Simulation summary

1. SiF(CH₃)₃(ads) → SiF(CH₃)₂(ads) + CH₃(ads) on Mo(110): rev-vdW-DF2 (remark: not checked against measurements) ΔEr (each adsorbed species calculated separately) -1.02 eV
2. CH₃* + O* → CH₂* + OH* on Ru(101̄1): rev-vdW-DF2 (remark: not checked against measurements) ΔEr (each adsorbed species calculated separately) 0.31 eV
3. Al(C₂H₅)₂Cl* dissociation into Al(C₂H₅)Cl* and C₂H₅* on the Al/Ni-terminated NiAl(110) surface: optB88-vdW//rev-vdW-DF2 (remark: this method puts whole depositions too far uphill) ΔEr (each adsorbed species calculated separately) 0.09 eV
4. a-Si₃N₄ with 4.3 NH₂/nm² and 4.3 NH/nm², reaction ethanedithiol → C2H5S2* + H* (by S-H scission, opening one of the surface's Si-N bonds; ethanedithiol = 1,2-ethanedithiol), 1.16 nm² cell: rev-vdW-DF2//r2SCAN+rVV10 (remark: not checked against measurements; its edge-sharing tetrahedra may be unusually reactive; one patch of a glass that a learned potential made; the slab has a lower form) reaction energy with the products still adsorbed, referenced to the separated reactants -0.66 eV
5. amorphous SiO₂ with 4.1×10¹⁴ OH/cm², reaction [C2H2N3]* + Ru(tmm)(CO)3 → [C2H2N3]Ru(tmm)(CO)2* + CO (Ru(tmm)(CO)3 = tricarbonyl(trimethylenemethane)ruthenium) at a full inhibitor layer of 1,2,4-triazole (bound by triazole + OH* → C2H2N3* + H2O; 3.4 per nm²), less one molecule per cell,, 1.45 nm² cell: optB88-vdW//r2SCAN+rVV10 (remark: not checked against measurements; one patch of a glass that a learned potential made; the slab has a lower form) reaction energy with the products still adsorbed, referenced to the separated reactants 0.15 eV, reaction energy including product desorption, relative to the separated reactants 0.42 eV
6. W(OH)Cl₄* + H* → WCl₄* + H₂O* on W(110): optB88-vdW//rev-vdW-DF2 (remark: this method puts whole depositions too far uphill) ΔEr (each adsorbed species calculated separately) 0.83 eV
7. reaction Rh(acac)* → Rh(CH3C(O)CHC(CH2)O)* + H* on Rh(111), acac: acetylacetonate: r2SCAN+rVV10//rev-vdW-DF2 (remark: this method puts whole depositions too far uphill; the slab's lower magnetic state isn't used) ΔEr (each adsorbed species calculated separately) -0.70 eV
8. amorphous Al₂O₃ surface with 7.2 OH groups per nm² after tetrakis(dimethylamido)molybdenum reacts with O-H* to form O-Mo(NMe2)3* and release dimethylamine, reaction Mo(NMe2)3* + H2 → MoH(NMe2)2* + HNMe2, 1.11 nm² cell: r2SCAN+rVV10 (remark: not checked against measurements; a structure isn't fully relaxed; one patch of a glass that a learned potential made; the path was followed in a higher electronic state; the precursor's own reaction is doubtful; the slab has a lower form) reaction energy with the products still adsorbed, referenced to the separated reactants -0.75 eV
9. the reaction CH3CH(CH3)NC(CH3)NC(CH3)2O* → CH3CH(CH3)NC(CH3)N* + CH3C(CH3)O* on Cu(111): rev-vdW-DF2 (remark: not checked against measurements) ΔEr (each adsorbed species calculated separately) 0.33 eV